Formula	Space group	System	Theory	Remark	Result
Au6Ag5Sn	C2/m	(010) surface, 8.7 Å film	DFT-HSE06	-	DOS near EF (about ±0.2 eV) 0.259 states/eV per atom
W2CoRh	P1, no. 1	-	DFT-PBEsol	-	volume per atom 14 Å³/atom
MnBi2Te4	P-1, no. 2	neutral Mn monovacancy (V_Mn) (site 2 of 2), 28-atom host supercell	optPBE-vdW	not the ground state	total spin moment ms of the cell 13.01 μ_B; largest on-site spin moment 4.101 μ_B
ZrSHCl	R3m, no. 160	-	rev-vdW-DF2	-	theoretical widest gap in the density of states around EF 2.093 eV; theoretical energy separation between the highest filled and lowest empty states 2.093 eV
HfNb11	Cmmm, no. 65	-	DFT-HSE06	-	DOS near EF (about ±0.4 eV) 1.155 states/eV per atom
BaCu4As2	R-3m, no. 166	Sn-for-As substitution (Sn_As), 1 out of 8	DFT-PBEsol	-	substitutional energy 0.8 eV
LaAg2Sn	P6_3/mmc, no. 194	-	DFT-PBEsol	without LO-TO splitting	highest Γ-point phonon frequency 134 cm⁻¹
Zr3Co3Zn2Hg	Amm2, no. 38	-	DFT-r2SCAN	doubtful	Debye temperature ΘD from the average sound velocity 300.8 K